Simulation summary

Crystal, Symmetry, System, Method, Remark, Result
cubic zinc monoselenide, -, "zinc-site germanium (Ge_Zn), with 1 × 10²⁰ cm⁻³ of charge-neutral defects", HSE06 (partly with r2SCAN force constants) + T-matrix and Boltzmann transport, "the same calculation in r2SCAN missed its lab check; from a small supercell, whose images affect the defect strongly", "avg. phonon-defect scattering rate (ΔIFC only, f = 0.5 THz) 0.83 ns⁻¹; avg. phonon-defect scattering rate (ΔIFC only, f = 1 THz) 73 ns⁻¹; avg. phonon-defect scattering rate (ΔIFC only, f = 1.5 THz) 83 ns⁻¹; avg. phonon-defect scattering rate (ΔIFC only, f = 2 THz) 47 ns⁻¹; avg. phonon-defect scattering rate (ΔIFC only, f = 3 THz) 26 ns⁻¹"
ZnInGaO4 (IGZO), R3m, "indium-site sodium (Na_In), ordered model, q = -2, n_def = 1×10²⁰ cm⁻³, without phonon-carrier scattering", PBEsol (partly with r2SCAN force constants) + T-matrix and Boltzmann transport, "the same calculation in r2SCAN missed its lab check on dopants that give free carriers; the defect's scattering is probably a little low; the change in the bonds probably reaches beyond the atoms calculated; the real, disordered material conducts heat much less well", "avg. phonon-defect scattering rate (ΔIFC only, f = 1.5 THz) 3.1 ns⁻¹; avg. phonon-defect scattering rate (ΔIFC only, f = 2 THz) 42 ns⁻¹"
rutile germanium(IV) oxide, -, "boron interstitial defect (B_i), net charge +3 per defect, number density 1 x 10^20/cm^3, scattering by free charge carriers excluded", r2SCAN + T-matrix and Boltzmann transport, this method missed its lab check on dopants that give free carriers; the defect's scattering is probably a little low, "avg. phonon-defect scattering rate (ΔIFC only, f = 1.5 THz) 0.95 ns⁻¹; avg. phonon-defect scattering rate (ΔIFC only, f = 2 THz) 3.1 ns⁻¹; avg. phonon-defect scattering rate (ΔIFC only, f = 3 THz) 19 ns⁻¹; avg. phonon-defect scattering rate (ΔIFC only, f = 4 THz) 93 ns⁻¹; avg. phonon-defect scattering rate (ΔIFC only, f = 6 THz) 110 ns⁻¹; avg. phonon-defect scattering rate (ΔIFC only, f = 8 THz) 130 ns⁻¹"
rutile tin(IV) oxide, P42/mnm, "oxygen-site carbon (C_O), charge state -1, 1 unpaired electron, free-carrier scattering neglected, defect concentration 1 × 10²⁰ cm⁻³", r2SCAN + T-matrix and Boltzmann transport, this method missed its lab check on dopants that give free carriers; the defect's scattering is probably a little low; leaves out scattering by the defect's spin or reorientation, "avg. phonon-defect scattering rate (ΔIFC only, f = 1.5 THz) 0.26 ns⁻¹; avg. phonon-defect scattering rate (ΔIFC only, f = 2 THz) 0.90 ns⁻¹; avg. phonon-defect scattering rate (ΔIFC only, f = 3 THz) 11 ns⁻¹; avg. phonon-defect scattering rate (ΔIFC only, f = 4 THz) 26 ns⁻¹; avg. phonon-defect scattering rate (ΔIFC only, f = 6 THz) 26 ns⁻¹; avg. phonon-defect scattering rate (ΔIFC only, f = 8 THz) 49 ns⁻¹"
β-gallium sesquioxide, C2/m, "gallium-site barium (Ba_Ga), Ga tetrahedral site, q = -1, defect density 1e20 cm⁻³, without phonon–carrier scattering", r2SCAN + T-matrix and Boltzmann transport, this method missed its lab check on dopants that give free carriers; the defect's scattering is probably a little low; the longest shear waves are probably too slow, "avg. phonon-defect scattering rate (ΔIFC only, f = 1 THz) 3.1 ns⁻¹"